formula, space group, functional, result
tin dichloride difluoride, "I4/mmm, #139", "r²SCAN+rVV10, averaged at 300 K", mean hole effective mass m_h* 7.39 mₑ
lead metaantimonate, "P-31m, #162", "a calculation of effective masses (r²SCAN on HSE06+D3's structure, without spin-orbit coupling)", "mean hole effective mass m_h* 0.72 mₑ; electron DOS mass 0.44 mₑ; m*_e along the lightest axis 0.39 mₑ; electron effective mass in the heaviest direction 0.61 mₑ; splitting between the lowest and next conduction bands at the conduction band minimum 3.04 eV; m*_DOS,h 1.14 mₑ"
CaMgSn2O6, R3, "r²SCAN+rVV10, averaged at 300 K", mean hole effective mass m_h* 6.15 mₑ
CdF2I2K2, "I4/mmm, #139", "r²SCAN, averaged at 300 K", mean hole effective mass m_h* 2.42 mₑ
SbO(AsO4), C2/c, "r²SCAN+rVV10, averaged at 300 K", mean hole effective mass m_h* 4.34 mₑ
β-gallium oxide, -, "r²SCAN+rVV10, averaged at 300 K", mean hole effective mass m_h* 3.37 mₑ
InGaO2Cl2, P2/c, "r²SCAN+rVV10, averaged at 300 K", mean hole effective mass m_h* 2.07 mₑ
lithium hexafluorostannate, "P-31m, #162", "r²SCAN+rVV10, averaged at 300 K", mean hole effective mass m_h* 11.07 mₑ
TiSnO4, Cmmm, "r²SCAN+rVV10, averaged at 300 K", mean hole effective mass m_h* 1.70 mₑ
hexagonal GaInO3, -, "r²SCAN+rVV10, averaged at 300 K", mean hole effective mass m_h* 2.60 mₑ
F6InY, "Amm2, #38", "r²SCAN+rVV10, averaged at 300 K", mean hole effective mass m_h* 7.96 mₑ
O6SbThTl, "P312, #149", "r²SCAN+rVV10, averaged at 300 K", mean hole effective mass m_h* 3.01 mₑ
F7InPb, "P21, #4", "r²SCAN+rVV10, averaged at 300 K", mean hole effective mass m_h* 12.42 mₑ
Br6Cd2Sr, "R-3, #148", "r²SCAN, averaged at 300 K", mean hole effective mass m_h* 3.15 mₑ
AlF6Tl, "R-3, #148", "r²SCAN+rVV10, averaged at 300 K", mean hole effective mass m_h* 3.53 mₑ
ilmenite-type magnesium metastannate, "R-3, #148", "r²SCAN+rVV10, averaged at 300 K", mean hole effective mass m_h* 2.66 mₑ